First-principles data

Compound; System; Theory; Remark; Work function [eV]
PtB; (11-20) film, ≈9-Å-thick layer; hybrid DFT (HSE06); doubtful; 5.14